1. hydroxylated bixbyite Y2O3(111), with 3.1 bridging OH per nm², band of the skeletal bend at Mo bonded to Cl and three O (mixed with the skeletal bend at Y bonded to six O; Y-O stretch of O bonded to Mo and Y; 2 modes per cell) at the reacting site after the step O-H* + MoO2Cl2 → O-MoO2Cl* + HCl, 1.9 nm² cell: PBEsol (remark: not checked against measurements; the product may have lower forms) IR intensity per cell with the field normal to the surface 1.1 km/mol
2. the aqueous oxidation of the Si-H bond of Si(OSiH3)(SiH3)2-H (a cluster model of silicon's native oxide) by ClO⁻, 3 further explicit waters, etchant at 1 mol/L, multistep oxidation: ωB97M-V/C-PCM//B3LYP-D4 (remark: this method missed its lab check; the change with temperature is unreliable; only the oxidant's O transfer was searched, and its Cl transfer may be much faster) base-10 logarithm of the per-bond Eyring rate in s⁻¹ at 80 °C and an etchant concentration of 1 mol L⁻¹ 2.0
3. monolayer of SnS-type Si2SSe whose upper sublayer holds Si and S and whose lower sublayer holds Si and Se, uniform polarization reversal at fixed lattice: PBEsol (remark: not checked against measurements; the gap closes away from the polar form, so it's sensitive to the k-mesh) E_barrier (polarization switching) 351.08 meV per 4-atom cell
4. amorphous In-Ga oxide (In:Ga = 2:1), O atom (of a hydroxyl; neighbours In at 2.17 Å (which has 6 O), In at 2.19 Å (6 O), In at 2.24 Å (6 O); H at 1.013 Å; 1.01 Å from the defect) at interstitial H (charge +1; as a hydroxyl; nearest metals In at 2.4 Å, In at 2.6 Å, In at 2.7 Å, In at 2.7 Å and Ga at 2.9 Å), 1 eV broadening, energy scale calibrated to ZnO's measured peak: LAK with a full core hole on r2SCAN geometries (remark: such values missed their lab check; a learned potential made the glass) O K-edge XANES onset energy at σ = 0.25 Mb 533.40 eV, centre of gravity of the oxygen K-edge X-ray absorption spectrum over 528–548 eV 539.59 eV, position of the 1st of 4 absorption peaks at the O K edge 534.6 eV, O K-edge absorption peak energy (2nd of 4 peaks) 538.1 eV, O K-edge XANES peak position (peak 3 of 4) 540.3 eV, location of the 4th of 4 maxima in the O K-edge absorption cross-section 546.8 eV